DFT results

T′-Nd2CuO4 [I4/mmm], +1.8% shear strain between [100] and [001] / DFT (PBE) / net spin moment: 0.81 μB/atom
O2 Sn1 Zn1 [P4/nmm] / MACE-MPA-0+D3(BJ) (machine-learned potential) / ΔE_f: -1.35 eV/atom
CoPd2Ni [Cm] / revPBE / near-Fermi-level density of states (DOS, window half-width ≈ 0.2 eV): 1.230 states/eV per atom / mean carrier speed at the Fermi energy: 2.505 10⁵ m/s / spin polarisation in the vicinity of the Fermi level: -78.10 % / maximum local spin moment: 2.010 μB
Ag1 Bi1 F4 [Cmmm] / DFT (PBE) / calculated VBM–CBM gap: 1.50 eV
O3 Sr1 Zr1 [Pm-3m], on the lattice of BaZrO3 / GW (G0W0@PBE) / calculated smallest direct gap: 5.081 eV
Br1 Cs1 I2 Sn1 [Imma], C2/m order / DFT (PBEsol) / crystallographic density D_x: 4.477 g/cc / avg. NN distance r_NN: 3.221 Å / lattice parameter a: 8.419 Å / b-axis lattice constant: 12.29 Å / c lattice constant: 8.395 Å
Be1 Cd1 Cl1 N1 [P3m1], at 20 GPa / DFT (PBEsol) / volume per atom: 13.6 Å3/atom
BaSrHf2O6 [P4/mmm], -1.5% biaxial strain in the (110) plane / DFT (PBEsol) / lattice parameter a: 4.116 Å / c lattice constant: 8.125 Å / crystallographic density D_x: 8.182 g/cc / avg. NN distance r_NN: 2.203 Å / shortest Ba–X distance (X in the first shell): 2.873 Å / longest Ba–neighbour distance in the first coordination sphere: 2.947 Å
La1 Nb1 O8 Ta1 Ti1 [P2] / MS2 / maximum local spin moment: 0.853 μB
SnHfGe2 [R3m] / DFT (r2SCAN) (remark: doubtful: it includes the strain energy of another functional's geometry) / ΔE_f: 0.01 eV/atom
CdHgMn2S4 [P3m1] / DFT (r2SCAN) (remark: not the ground state) / net spin moment: 1.25 μB/atom
C6 Si5 Sn1 [P3m1], -1.2% biaxial strain in the (10-10) plane / GFN1-xTB (tight binding) (remark: doubtful) / effective mass of electrons: 0.80 m_0
K2 Nb1 O6 Ta1 [R3m] / DFT (PBEsol) / crystallographic density D_x: 5.841 g/cc / avg. NN distance r_NN: 2.109 Å / lattice parameter a: 5.646 Å / c lattice constant: 13.84 Å / average K-site bond length (6 nearest neighbors): 2.801 Å
Mo1 N2 W1 [Pmm2], -3.6% uniaxial strain along [001] / MACE-MPA-0 (machine-learned potential) / elastic strain energy: 22.80 meV/atom / uniaxial stress σ (positive in tension): -21.37 GPa
Nb1 Ni2 Zr1 [Pm] / DFT (r2SCAN) / ΔE_f: -0.27 eV/atom
Cs2 Si1 Te4 [P-1] / PET-MAD-S 1.6 (machine-learned potential) (remark: without LO-TO splitting) / highest-frequency Γ mode without LO–TO splitting: 407 cm^-1
Br3 I1 Mg2, 2D form / DFT (r2SCAN) (remark: doubtful) / ionisation energy: 7.03 eV
Mn1 P1 S3, 2D form / DFT (r2SCAN) / maximum local spin moment: 3.475 μB
Ge8 S1 Se7 [Cm], +0.8% biaxial strain in the (001) plane / optB88-vdW / calculated smallest direct gap: 1.029 eV
B4 Co2 Ni1 Pt1 [Pm], -1.5% biaxial strain in the (100) plane / PET-OMat-S (machine-learned potential) / volume per atom: 8.5 Å3/atom
Co3 Si2 [P-6m2], on the lattice of Ru3Si2 / DFT (PBEsol) / net spin moment: 0.52 μB/atom
B1 In1 Sb2 [P-4m2], +3% uniaxial strain along [001], other dimensions held / PET-OMat-S (machine-learned potential) / elastic strain energy: 5.820 meV/atom / uniaxial stress σ (positive in tension): 2.375 GPa
Ge2Si3 [C2/m], +2% biaxial strain in the (001) plane / DFT (r2SCAN) / longest Si–neighbour distance in the first coordination sphere: 2.440 Å / out-of-plane strain ε_⊥ for the (001) orientation: -1.106 %
Ti4C3N [R-3m], +0.75% biaxial strain in the (0001) plane / MACE-MPA-0 (machine-learned potential) / elastic strain energy: 2.020 meV/atom / average in-plane normal stress (+ tensile, − compressive): 4.280 GPa
Br4 Sn1 [P2_1/c], +2.25% shear strain between [010] and [001] / r²SCAN+D3(BJ) (remark: doubtful) / hole effective mass (harmonic mean over directions): 1.394 m_0
Cu2 O4 Sn1 [Fd-3m] / DFT (r2SCAN) / volume per atom: 11.3 Å3/atom
Al1 B5 N6 [Amm2] / PBE+D3(BJ) / lattice parameter a: 6.436 Å / b-axis lattice constant: 2.590 Å / c lattice constant: 13.76 Å / crystallographic density D_x: 2.390 g/cc / avg. NN distance r_NN: 1.475 Å
Nb2SiN [P4/mmm], +1.5% shear strain between [110] and [001] / PET-OMAD-S (machine-learned potential) / elastic strain energy: 0.520 meV/atom / τ: 0.792 GPa
C6 Ta5 Zr1 [P2/m], -2% biaxial strain in the (001) plane / PET-OMAD-S (machine-learned potential) / elastic strain energy: 12.71 meV/atom / average in-plane normal stress (+ tensile, − compressive): -9.311 GPa
Hg4 Se3 Sn2 Te3 [Cm] / DFT (PBE) / volume per atom: 27.8 Å3/atom
tetragonal PbTiO3 [P4mm], at 7.5 GPa / DFT (PBEsol) / lowest ω_opt(Γ) (< 0 if imaginary): 50.08 cm^-1 / relative permittivity ε_r (electronic contribution, averaged over directions): 7.983 / long-wavelength refractive index n_∞ averaged over polarisation directions: 2.825 [experiment: PbTiO3 (P4mm) at ambient pressure: electronic permittivity 6.25; PbTiO3 (tetragonal, P4mm) at ambient pressure: refractive index 2.75 (at 589 nm)]
Ge6 Pb1 Sn1 [Pm] / LAK (remark: doubtful: it includes the strain energy of another functional's geometry) / ΔE_f: 0.12 eV/atom